First-principles data

Q: What does HSE06 hybrid DFT give for Si substituting for B in hexagonal BN (each chemical potential set to the energy per atom of the pure element) (remark: not checked against measurements)?
A: The formation energy for EF in the middle of the band gap is 2.91 eV, the favored charge state for the Fermi level at the gap center is 1 e, the formation energy at the VBM for charge state +1 is 0.15 eV, the formation energy at the VBM for charge state 0 is 3.82 eV and the formation energy at the VBM for charge state -1 is 7.50 eV.